DFT results

Task: estimate the r2SCAN result for Sr2Mg (#139).
Answer: Sr–Mg nearest-neighbor distance 3.63 Å

Task: estimate the r2SCAN+rVV10 result for La8AsSe4S3 (#166).
Answer: La–S nearest-neighbor distance 2.93 Å, La–As nearest-neighbor distance 2.97 Å and La–Se nearest-neighbor distance 3.05 Å

Task: estimate the r2SCAN+U+rVV10 result for Co2ClF3 (#12).
Answer: Co–F nearest-neighbor distance 2.03 Å and Co–Cl nearest-neighbor distance 2.41 Å

Task: estimate the r2SCAN result for Ni3PtSi4 (#6).
Answer: Ni–Si nearest-neighbor distance 2.24 Å and Pt–Si nearest-neighbor distance 2.37 Å

Task: estimate the r2SCAN+rVV10 result for Na2LiInSb2 (#72).
Answer: In–Sb nearest-neighbor distance 2.89 Å, Li–Sb nearest-neighbor distance 2.89 Å and Na–Sb nearest-neighbor distance 3.17 Å

Q: What does r2SCAN give for Hf2Ti4Ga3N3 (#15)?
A: The Ti–N nearest-neighbor distance is 2.08 Å, the Hf–N nearest-neighbor distance is 2.22 Å and the Ti–Ga nearest-neighbor distance is 2.75 Å.

Q: What does r2SCAN give for Ba4Ag2N (#139)?
A: The Ba–N nearest-neighbor distance is 2.73 Å and the Ba–Ag nearest-neighbor distance is 3.40 Å.

Q: What does r2SCAN+rVV10 give for NaLiHfBr6 (#163)?
A: The Hf–Br nearest-neighbor distance is 2.61 Å, the Li–Br nearest-neighbor distance is 2.70 Å and the Na–Br nearest-neighbor distance is 2.93 Å.

Task: estimate the r2SCAN result for BaMg2PdGa (P4/mmm).
Answer: Pd–Ga nearest-neighbor distance 2.46 Å, Mg–Pd nearest-neighbor distance 2.55 Å and Ba–Mg nearest-neighbor distance 3.54 Å

Q: What does r2SCAN give for ScAuAl2 (#63)?
A: The Au–Al nearest-neighbor distance is 2.53 Å and the Sc–Al nearest-neighbor distance is 3.01 Å.

Q: What does r2SCAN give for Pd4Zn (#43)?
A: The Pd–Zn nearest-neighbor distance is 2.59 Å.

Task: estimate the r2SCAN result for Y11Rh4Ga9 (Cmmm).
Answer: Y–Rh nearest-neighbor distance 2.71 Å, Rh–Ga nearest-neighbor distance 2.80 Å and Y–Ga nearest-neighbor distance 3.07 Å